- HfTaSi4 (space group C2/m): optB88-vdW density of states within about 0.4 eV of the Fermi energy 0.386 states/eV per atom
- Ti₂Ta₂NbVC₆ (space group Amm2), neutral vacant carbon site (Va(C)) (site 5 of 6), supercell size: 24 atoms: optB88-vdW density of states within about 0.4 eV of the Fermi energy 0.409 states/eV per atom